Calculated properties

## amorphous SiO2 with 4.1 OH per nm², band of the bend of OH bonded to Si (mixed with the motion of the slab's own bonds; the higher in wavenumber of 2 such; one mode per cell) at the reacting site before the step O-H* + SiH2I2 → O-SiH2I* + HI, 1.5 nm² cell
r2SCAN+rVV10 results
remark: one small patch, and a learned potential made the glass; less sure, as it couples to atoms that were held
contrib. of named motion to band: 66 %